Hf2CrMoN4 [P4mm]
functional: PET-OMat-S (machine-learned potential)
remark: not the ground state
bulk modulus: 240 GPa

KBiO2 [R-3m], constrained to the RbBiO2 lattice
functional: PBEsol
bulk modulus: 55 GPa

MoNbN2 [P4/mmm]
functional: PBEsol
bulk modulus: 347 GPa

wurtzite CdSe [P63mc]
functional: PBEsol
bulk modulus: 52 GPa
observed: bulk modulus 55 GPa